First-principles data

Within HSE06 hybrid DFT, the Σ17 (223)[1-10] symmetric tilt grain boundary in diamond-structure silicon (remark: from thin grains and few k-points, so it can be tenths of an eV off; a lower structure may exist; may depend on the cell's size) is found to have a calculated band gap E_g of 1.34 eV, a position of the highest occupied level relative to the bulk valence band edge of -0.12 eV and a lowest unoccupied state relative to the bulk CB minimum of 0.08 eV.